{"formula": "thermal atomic layer deposition of ScSi on the Sc/Si-terminated ScSi(010) surface (axes c < a < b) using ScBr3, followed by Si2Cl6 and then H2", "case": "doses: 10 Pa for 2 s then 100 Pa for 10 s then 100 Pa for 10 s, with 5 s purges", "xc": "a mean-field microkinetic model on optB88-vdW//rev-vdW-DF2 (worse than guessing on published processes)", "remark": "this model missed its lab check; the model has no silicide that is richer in Si; some by-products' volatility is assumed; no growth of ScSi; that may be false, as this functional puts deposition too far uphill", "net Sc growth per cycle (400 °C) [atoms/nm²]": 0.00}